First-principles data

DFT (LDA) gives orthorhombic Sc2ZrAgCu2Al3 [Amm2] a density of states within about 0.2 eV of the Fermi energy of 0.694 states/eV per atom. DFT-PBEsol predicts that Cu3PS4 [P-43m] has a density of states within about 0.2 eV of the Fermi energy of 0.166 states/eV per atom, a Voigt–Reuss–Hill shear modulus of 33.93 GPa, an E_VRH of 90.83 GPa, a single-crystal elastic constant C11 of 121.0 GPa, a single-crystal elastic constant C12 of 80.26 GPa and a single-crystal elastic constant C44 of 47.77 GPa. AM05+SOC predicts that cubic MoNiCuAl [F-43m] (on the lattice of TiNiCuAl) has a density of states within about 0.2 eV of the Fermi energy of 1.269 states/eV per atom, a maximum atom-resolved spin moment of 0.349 μ_B and a magnitude of the largest atomic orbital magnetic moment of 0.012 μ_B. GAM gives hexagonal LaRu3B2 [P6/mmm] a density of states within about 0.2 eV of the Fermi energy of 0.711 states/eV per atom. DFT-HSE06 gives LaAuCo2 [R3m] (remark: doubtful: it relaxed to a cell whose proportions differ from the given one's by over 8%) a density of states within about 0.2 eV of the Fermi energy of 0.485 states/eV per atom, a spin polarisation near the Fermi level of -37.75 % and a maximum atom-resolved spin moment of 2.117 μ_B. MS-PBEl gives rhombohedral Lu2AsBi [R-3m] (on the lattice of La2AsBi) a density of states within about 0.2 eV of the Fermi energy of 0.139 states/eV per atom. HSE12s predicts that GeNb3C3Sn [Pmm2] (+0.5% biaxial strain in the (001) plane) has a density of states within about 0.2 eV of the Fermi energy of 0.383 states/eV per atom. HSEsol predicts that tetragonal Zn4SnS5 [I4/mmm] has a density of states within about 0.2 eV of the Fermi energy of 0.121 states/eV per atom.